Computed values

K2MgGeS4 (No. 121)
functional: PBEsol
shear modulus (Hill average): 16.15 GPa
Young's modulus (Hill average): 40.85 GPa
elastic constant C11: 52.86 GPa
elastic constant C12: 12.35 GPa
elastic constant C13: 10.79 GPa

Al2PSb (I-42d), (110) surface, 8.2 Å film
functional: BEEF-vdW
ionization potential: 5.50 eV

Sn5Ge6Si5 (P1), neutral Sn vacancy (site 1 of 5), 32-atom cell, from the pure elements
functional: mBEEF
remark: doubtful: it includes the strain energy of another functional's geometry
defect formation energy: 2.69 eV

Ge3O4 (Pbam)
functional: LDA
remark: doubtful: it includes the strain energy of another functional's geometry
energy of formation: -1.56 eV per atom

PtTe2 (No. 186)
functional: HISS+SOC
density of states within about 0.2 eV of the Fermi level: 0.262 states/eV per atom

Ag2HgGeTe2S2 (No. 5)
functional: r²SCAN
mean electron mass: 0.08 electron masses

Cs3KAg2Sb2 (No. 6)
functional: PBEsol
volume: 38.5 Å³ per atom

NbRu6Al5 (C2/m), Sn substituting for Al (site 3 of 3), 1 in 10
functional: r²SCAN
lattice constant a: 7.435 Å
lattice constant b: 12.85 Å
lattice constant c: 4.296 Å
mean distance from the doped site to its 8 nearest neighbours: 2.672 Å
change in volume per atom: 1.860 %

NbRu2Fe (P4/mmm), (110) surface, 4.4 Å film
functional: LDA
density of states within about 0.2 eV of the Fermi level: 1.357 states/eV per atom
spin polarisation near the Fermi level: -0.07 %
largest spin moment on one atom: 2.683 μB

Ta3Nb5N6 (No. 38)
functional: TM
remark: doubtful: it includes the strain energy of another functional's geometry
energy of formation: -1.08 eV per atom

CsTe4 (No. 14), substitutional chlorine impurity at the tellurium site (site 3 of 4), 1 out of 32
functional: r²SCAN
calculated widest gap near the Fermi level: 0.616 eV
calculated gap between filled and empty levels: 0.000 eV

ZrAuGe2 (P4/nmm)
functional: PBEsol
density of states within about 0.4 eV of the Fermi level: 0.441 states/eV per atom

PtNi2Cu5 (No. 55)
functional: r2SCAN+SOC
density of states within about 0.4 eV of the Fermi level: 0.743 states/eV per atom

CaSn2S5 (No. 59), 2D slab, layer count 3
functional: HSE06+D3(BJ)
mean electron mass: 0.28 electron masses

chalcopyrite CuBSe2 (I-42d), (110) surface, 9.3 Å film
functional: LDA
electron affinity: 4.15 eV

Nb2SSe3 (P-6m2), neutral S-on-Se antisite (site 3 of 3), 36-atom cell
functional: r2SCAN+D3(BJ)
density of states within about 0.4 eV of the Fermi level: 0.708 states/eV per atom

HfVGe(001) slab (No. 129), thickness t = 14.4 Å
functional: HSE06
remark: doubtful: it includes the strain energy of another functional's geometry
surface energy: 2.41 J/m²

MoTlOI4 (No. 5), 2D slab, 1-layer slab
functional: r2SCAN+rVV10
remark: not the ground state
cleavage energy: 0.27 J/m²

GaCl (No. 12), neutral antisite chlorine on the gallium sublattice, 32-site supercell
functional: rVV10
calculated gap between filled and empty levels: 0.000 eV

WSSe (No. 51), 2D slab, layer count 4
functional: rev-vdW-DF2
remark: doubtful
mean electron mass: 0.46 electron masses

BaPd2Al (No. 166)
functional: vdW-DF3-opt2
density of states within about 0.4 eV of the Fermi level: 0.456 states/eV per atom

Al6AsSb5 (Pmm2), neutral As-on-Al antisite (site 4 of 4), 48-atom cell, from the pure elements
functional: HSE06
remark: doubtful: it includes the strain energy of another functional's geometry
defect formation energy: 1.82 eV

HfTi5In6 (No. 71)
functional: PBEsol
energy of formation: -0.22 eV per atom

Pb4SnSe2Te3(010) slab (No. 44), thickness t = 12.6 Å
functional: r2SCAN+rVV10
ionization potential: 4.53 eV

ZrSHBr (No. 160), 2D slab, layer count 2
functional: r2SCAN+D3(BJ)-ATM
remark: doubtful
electron affinity: 6.11 eV

Nb4AlGeC2 (No. 187)
functional: HSE06
elastic constant C33: 302.9 GPa
elastic constant C44: 169.8 GPa
Poisson's ratio (Hill average): 0.257

Cu2SiSe3 (No. 36)
functional: vdW-DF3-opt1
remark: doubtful: it includes the strain energy of another functional's geometry
energy of formation: -0.24 eV per atom

MnFeSi2 (No. 225), substitutional nickel impurity at the manganese site, 1 out of 8
functional: PBEsol
density of states within about 0.4 eV of the Fermi level: 0.662 states/eV per atom

YSc7N8 (No. 225), neutral nitrogen monovacancy (next to 5 Sc and 1 Y), 32-atom supercell, elemental reference states
functional: r²SCAN
remark: doubtful
defect formation energy: 3.82 eV

Y2TeSe(110) slab (No. 99), thickness t = 11.6 Å
functional: PBEsol
surface energy: 0.47 J/m²

Ti2TaNi2Al5(101) slab (No. 127), thickness t = 7.1 Å
functional: PBEsol
work function: 4.09 eV

AgAuCuSn, slab cut parallel to the (010) plane, roughly 9 angstroms thick, using the ordered phase's crystallographic axes, outermost silver atoms replaced by indium
functional: HSE06
work function: 4.19 eV